{"compound": "BaCa2Cl6", "space_group": "P-31m", "method": "r2SCAN meta-GGA", "G-modulus [GPa]": 9, "tensile modulus [GPa]": 25}
{"compound": "Hf₂Ge", "space_group": "I4/mcm", "method": "r2SCAN meta-GGA", "G-modulus [GPa]": 102, "tensile modulus [GPa]": 247}
{"compound": "RbSeS4", "space_group": "P-1", "method": "r2SCAN+rVV10", "G-modulus [GPa]": 7, "tensile modulus [GPa]": 18}
{"compound": "Ti₄O₃N", "space_group": "Pm3̄m", "method": "r2SCAN meta-GGA", "G-modulus [GPa]": 109, "tensile modulus [GPa]": 282}
{"compound": "Ba₂GeTe₂Se₂", "space_group": "P2₁/m", "method": "r2SCAN+rVV10", "G-modulus [GPa]": 15, "tensile modulus [GPa]": 38}
{"compound": "VTl₂F₆", "space_group": "I4/mmm", "method": "r2SCAN meta-GGA", "G-modulus [GPa]": 6, "tensile modulus [GPa]": 18}
{"compound": "Ga₂Rb₃As₂", "space_group": "Immm", "method": "r2SCAN meta-GGA", "G-modulus [GPa]": 10.1, "tensile modulus [GPa]": 27}
{"compound": "Pd₉Mn₂Y", "space_group": "P4/mmm", "method": "r2SCAN meta-GGA", "G-modulus [GPa]": 53, "tensile modulus [GPa]": 143}
{"compound": "Ti₂Ba₃O₆", "space_group": "I4/mmm", "method": "r2SCAN meta-GGA", "G-modulus [GPa]": 59, "tensile modulus [GPa]": 150}
{"compound": "Li2Mg3Si2", "space_group": "R3m", "method": "r2SCAN meta-GGA", "G-modulus [GPa]": 44, "tensile modulus [GPa]": 103}
{"compound": "Cu2SiSe3", "space_group": "Cc", "method": "r2SCAN meta-GGA", "G-modulus [GPa]": 32, "tensile modulus [GPa]": 83}
{"compound": "Pd₂Ti₃", "space_group": "I4/mmm", "method": "r2SCAN meta-GGA", "G-modulus [GPa]": 53, "tensile modulus [GPa]": 143}
{"compound": "Cs₂Te₂", "space_group": "Pbam", "method": "r2SCAN+rVV10", "G-modulus [GPa]": 10, "tensile modulus [GPa]": 25}
{"compound": "Ta₇AlN₈", "space_group": "Fm3̄m", "method": "r2SCAN meta-GGA", "G-modulus [GPa]": 129, "tensile modulus [GPa]": 343}
{"compound": "Ga₂Ni₉Fe", "space_group": "P4/mmm", "method": "r2SCAN meta-GGA", "G-modulus [GPa]": 99, "tensile modulus [GPa]": 256}
{"compound": "MgCa₃O₄", "space_group": "R3̄m", "method": "r2SCAN meta-GGA", "G-modulus [GPa]": 81, "tensile modulus [GPa]": 201}